Simulation summary

Within r²SCAN, TaRhB (Cmcm) is found to have a colour CIELAB (L*) of 80, a colour CIELAB (a*) of -1, a colour CIELAB (b*) of 5 and a colour CIELAB (C*) of 5.